Simulation summary

Compound & Symmetry & System & Functional & Result \\
\hline
GaAl2N2As & P1 & Cd substituting for Ga (site 1 of 2), 1 in 8 & TM & density of states within about 0.4 eV of the Fermi energy 0.061 states/eV per atom \\
monoclinic NbTi$_{2}$SnS$_{8}$ & C2, No. 5 & - & v2-sregTM & density of states within about 0.4 eV of the Fermi energy 0.342 states/eV per atom \\
tetragonal TaNb$_{6}$Pd & I4/mmm, No. 139 & neutral niobium-on-palladium antisite defect (Nb$_\text{Pd}$), 32-atom supercell & BEEF-vdW & density of states within about 0.4 eV of the Fermi energy 1.010 states/eV per atom \\
tetragonal TaCo$_{6}$Ga & P4/mmm, No. 123 & - & r2SCAN & density of states within about 0.4 eV of the Fermi energy 0.822 states/eV per atom; spin polarization near the Fermi level -72.01 %; largest single-site spin moment (m$_{max}$) 1.803 Bohr magnetons \\
cubic YAl$_{4}$Sn & F$\bar{4}$3m, No. 216 & neutral tin vacancy (V$_\text{Sn}$), 48-atom supercell & PBEsol & density of states within about 0.4 eV of the Fermi energy 0.618 states/eV per atom \\
monoclinic Si$_{3}$Te$_{4}$ & C2/m, No. 12 & - & LDA & density of states within about 0.4 eV of the Fermi energy 0.343 states/eV per atom \\
Ti2S3 & R-3 & P substituting for S, 1 in 18 & r2SCAN & density of states within about 0.4 eV of the Fermi energy 0.581 states/eV per atom \\
monoclinic Ru$_{2}$Co$_{3}$Ni & Pm, No. 6 & neutral ruthenium vacancy (V$_\text{Ru}$) (site 2 of 4), 36-atom supercell & r2SCAN+rVV10 & density of states within about 0.4 eV of the Fermi energy 1.025 states/eV per atom; spin polarization near the Fermi level -28.59 %; total spin magnetic moment of the cell 41.69 Bohr magnetons; largest single-site spin moment (m$_{max}$) 2.006 Bohr magnetons \\